Calculated properties

Task: estimate the DFT-r2SCAN result for orthorhombic Au8In2Ga (space group #71).
Answer: n(Au 5d) per atom summed over filled states 9.7, occupied Au 5d band center relative to the Fermi level -4.76 eV, n(In 5s) per atom summed over filled states 1.3, occupied In 5s band center relative to the Fermi level -6.36 eV, n(In 5p) per atom summed over filled states 2.4 and occupied In 5p band center relative to the Fermi level -4.03 eV

Task: estimate the DFT-r2SCAN result for trigonal LaMgCu2Ge2 (space group #164).
Answer: K0 90 GPa